With DFT (PBEsol), we obtain for YHOSe (P21/m) a ΔEf of -2.03 eV atom⁻¹. With DFT (r2SCAN), we obtain for Rb2Mg2PSb (P4mm) a ΔEf of -0.73 eV atom⁻¹. Calculations on Cd2SiS4 (I-42m) with SevenNet-0+D3(BJ) (machine-learned potential) yield a ΔEf of -0.73 eV atom⁻¹. Calculations on SrCuGa (P63/mmc) with hybrid DFT (HSE06) yield a ΔEf of -0.24 eV atom⁻¹. Calculations on In2AlP2As (I-4m2) with PET-OMat-S (machine-learned potential) yield a ΔEf of -0.34 eV atom⁻¹. Calculations on ordered Mg0.125Cd0.5Hg0.375S (P3m1) with DFT (r2SCAN) yield a ΔEf of -0.70 eV atom⁻¹. With DFT (r2SCAN), we obtain for ordered Hf1.5Ti0.5CGe (P3m1) a ΔEf of -0.90 eV atom⁻¹. Calculations on HfCr5Ga2 (P-4m2) with SOGGA11 yield a ΔEf of 0.02 eV atom⁻¹. With DFT (PBEsol), we obtain for Ga5B2As4Sb3 (R3m) a ΔEf of 0.05 eV atom⁻¹. Calculations on ordered Al0.5Ga0.5P0.5Sb0.5 (Pmc21) with DFT (r2SCAN) yield a ΔEf of -0.38 eV atom⁻¹. With PET-OMAD-S (machine-learned potential), we obtain for Li3ClIBr (Cc) a ΔEf of -1.60 eV atom⁻¹. With PET-MAD-S 1.6 (machine-learned potential), we obtain for CaHgCl2 (R-3m) a ΔEf of -1.97 eV atom⁻¹. With DFT (PBEsol), we obtain for Sr3La4O9 (R3) a ΔEf of -3.16 eV atom⁻¹. With HSE06+D3(BJ), we obtain for ordered GaTe0.25Se0.25S0.5 (R3m) a ΔEf of -0.64 eV atom⁻¹. Calculations on TiSHI (R3m) with r²SCAN+D3(BJ) yield a ΔEf of -0.98 eV atom⁻¹. Calculations on RuSF (P3m1) with r²SCAN+rVV10 yield a ΔEf of -1.02 eV atom⁻¹. With DFT (r2SCAN), we obtain for CaLa2In (P4/mmm) a ΔEf of -0.28 eV atom⁻¹. Calculations on InGaBP3 (P63mc) with GAM yield a ΔEf of 0.15 eV atom⁻¹. With r²SCAN+rVV10, we obtain for NiAlSn (F-43m) a ΔEf of -0.36 eV atom⁻¹. With LAK, we obtain for Ga4NAs2Sb (I-4) (remark: doubtful: it includes the strain energy of another functional's geometry) a ΔEf of -0.26 eV atom⁻¹. Calculations on VTiRh6 (P4/mmm) with DFT (r2SCAN) yield a ΔEf of -0.55 eV atom⁻¹. Calculations on MoPtTe4 (P-3m1) with DFT-LDA yield a ΔEf of -0.19 eV atom⁻¹. Calculations on Sc2GaAlN4 (I-4) with MACE-MPA-0 (machine-learned potential) yield a ΔEf of -1.24 eV atom⁻¹. Calculations on In2BNAs2 (P3m1) with N12 yield a ΔEf of 0.14 eV atom⁻¹. Calculations on CaAuF5 (P-1) with optPBE-vdW yield a ΔEf of -2.42 eV atom⁻¹. Calculations on CaPbF6 (R-3) with vdW-DF-cx (remark: doubtful: it includes the strain energy of another functional's geometry) yield a ΔEf of -2.73 eV atom⁻¹. With DFT (r2SCAN), we obtain for LiSi2Sb3 (Imm2) a ΔEf of 0.01 eV atom⁻¹. Calculations on Ta6CN2 (P312) with PET-OMAD-S (machine-learned potential) yield a ΔEf of -0.96 eV atom⁻¹. Calculations on AgScSe2 (I-42d) with DFT (PBEsol) yield a ΔEf of -0.93 eV atom⁻¹. With DFT (PBEsol), we obtain for Cs3TaSe2Po2 (Fmm2) a ΔEf of -0.83 eV atom⁻¹. With DFT (PBEsol), we obtain for SrMgZn2H8 (Cmmm) a ΔEf of -0.04 eV atom⁻¹. With DFT (PBEsol), we obtain for CdBr2 (Fm-3m) a ΔEf of -0.72 eV atom⁻¹. When CdBr2 (C19, R-3m) is measured, the formation enthalpy is -316.2 kJ/mol (298.15 K).